DFT results

originally bare monoclinic HfO2(-111) on which O has been replaced by 2 F at 0.8 per nm², recoil ejection of F from the surface, F recoil perpendicular to and away from the surface, outermost site, 3 F–Hf surface bonds, cell area 1.31 nm², 0 K by r²SCAN molecular dynamics (remark: not checked against measurements) -> estimated final outward KE of ejected F following a recoil of 8.323 eV 0.55 eV, estimated final outward KE of ejected F following a recoil of 10.14 eV 2.37 eV